Simulation summary

## Ge2Sn3SiN8 [Pm], +0.75% isotropic strain within the (100) plane
PET-MAD-S 1.6 (machine-learned potential) results
atomic volume: 14.2 Å³/atom